{"compound": "CdMn2SnO6", "space_group": "R3", "method": "hybrid DFT (HSE06)", "calculated bandgap [eV]": 2.14}
{"compound": "FeTeSe", "space_group": "Pmn2_1, #31", "method": "evGW@r²SCAN", "calculated bandgap [eV]": 0.90}
{"compound": "RhCu2", "space_group": "C2/m", "method": "hybrid DFT (HSE06)", "calculated bandgap [eV]": 0.00}
{"compound": "MgCdZn4Te6", "space_group": "Pmm2, #25", "method": "DD-RSH-CAM", "calculated bandgap [eV]": 2.47}
{"compound": "Be2CuInS4", "space_group": "I-42m, #121", "system": "lattice fixed to that of Be2CuGaS4", "method": "GW (G0W0@PBEsol)", "calculated bandgap [eV]": 2.89}
{"compound": "Rh5Sn", "space_group": "Cmmm, #65", "method": "r²SCAN+rVV10", "calculated bandgap [eV]": 0.00}
{"compound": "ScMoN3", "space_group": "Ama2, #40", "system": "biaxially strained by +4.5% in the (100) plane", "method": "hybrid DFT (HSE06)", "calculated bandgap [eV]": 1.94}
{"compound": "SiSn", "space_group": "R3m", "method": "hybrid DFT (HSE06)", "calculated bandgap [eV]": 0.99}
{"compound": "Cs5CuSb2", "space_group": "R-3m, #166", "method": "DD-RSH-CAM", "calculated bandgap [eV]": 1.78}
{"compound": "ScAlN2", "space_group": "P3m1", "system": "at 5 GPa", "method": "hybrid DFT (HSE06)", "calculated bandgap [eV]": 4.50}
{"compound": "Li2CdSiTe4", "space_group": "I-42m, #121", "method": "MS1", "calculated bandgap [eV]": 1.72}
{"compound": "SiGeC2", "space_group": "P-4m2, #115", "method": "LDA (VWN)", "calculated bandgap [eV]": 1.45}
{"compound": "TaNb3AsP3", "space_group": "Pmm2, #25", "method": "HISS+SOC", "calculated bandgap [eV]": 0.00}
{"compound": "TaAuCo", "space_group": "P63/mmc", "method": "optB88-vdW", "calculated bandgap [eV]": 0.00}
{"compound": "ScTiPt4Al2", "space_group": "P4/mmm, #123", "method": "WC", "calculated bandgap [eV]": 0.00}
{"compound": "HfTiRh2As2", "space_group": "P-4m2, #115", "method": "DD-PBE0", "calculated bandgap [eV]": 1.24}